First-principles data

compound & system & functional & remark & result \\
\hline
amorphous InGaZnO4 (cooled at 270 K/ps) & O atom (bonded to 1 In and 2 Ga; 3.00 Å from the defect) at an O vacancy holding two H (charge +2; as one H on metal and a hydroxyl; the missing O was bonded to 2 In, 1 Ga and 1 Zn; nearest metals Ga at 1.7 Å, Zn at 2.2 Å, In at 2.3 Å, In at 2.3 Å and In at 3.7 Å) & r2SCAN & such values missed their lab check; a learned potential made the glass & ¹⁷O C_Q 3.92 MHz; η$_{Q}$ 0.16 \\
amorphous In-Ga-Zn oxide (In:Ga:Zn = 3:1:2) & O atom (bonded to 2 In and 2 Zn; 3.67 Å from the defect) at an O vacancy (charge 0; the missing O was bonded to 2 In and 2 Zn; nearest metals Zn at 1.7 Å, In at 2.0 Å, Zn at 2.3 Å, In at 2.5 Å and In at 3.2 Å) & HSE06 on r2SCAN geometries & such values missed their lab check; a learned potential made the glass; it may ionize in a larger cell & ¹⁷O C_Q 3.18 MHz \\
amorphous 2:2:1 indium-gallium-zinc oxide & O atom (bonded to 1 In and 2 Ga at 1.84 to 2.34 Å), quenched structure 1, no defects & LAK on r2SCAN geometries & such values missed their lab check; a learned potential made the glass & ¹⁷O C_Q 4.22 MHz \\